With r²SCAN, we obtain for Rh substituting for In in In1 P1 (charge state +2) (remark: such values missed their lab check, which had only other elements; one k-point can split like atoms by about 0.3 eV) a P 2p binding-energy shift from the defect-free crystal in the initial-state approximation (average of 4 atoms 2.3 Å from the defect center) of 1.15 eV and an In 3d binding-energy shift from the defect-free crystal in the initial-state approximation (average of 11 atoms 4.1 Å from the defect center) of 0.50 eV.